DFT results

HSE run on α-quartz silicon(IV) oxide, P_Si-F_i pair, charge +1, spin 1/2, about C1 symmetry, nucleus: Si with 4 O at 1.59 to 1.68 Å, 1.68 Å from the atom with the most spin (remark: HSE06, which gave the structure, may spread the hole too far; the isotropic part lacks core polarization) finished: eigenvalue of A(²⁹Si) closest to zero = 23.0 MHz, middle principal silicon-29 HFC value by magnitude = 26.0 MHz, largest-magnitude principal value of the ²⁹Si hyperfine tensor = 26.2 MHz